Computed values

With r2SCAN+U, we obtain for quadruple perovskite YCu3Fe4O12 (Im-3, cubic) an rms atomic displacement of yttrium per Cartesian direction at 0 K of 0.042 Å, an rms atomic displacement of copper per Cartesian direction at 0 K of 0.036 Å, an rms atomic displacement of iron per Cartesian direction at 0 K of 0.038 Å and an rms atomic displacement of oxygen per Cartesian direction at 0 K of 0.054 Å.